Calculated properties

Within HSE06-D3(BJ)//r2SCAN+rVV10 with a CCSD(T) cluster correction, the etch step (*O)Si(CH3)3 + HF(g) + NH3(g) → *OH + NH3(g) + SiF(CH3)3(g) (HF breaking the last Si-O back bond, with NH3 as the proton's relay) on hydroxylated α-cristobalite SiO₂(101) (4.9 OH/nm², single silanols) (1.63 nm² cell) (remark: not checked against measurements) is found to have a co-adsorption energy of the two reactant molecules (negative if bound) of -1.51 eV.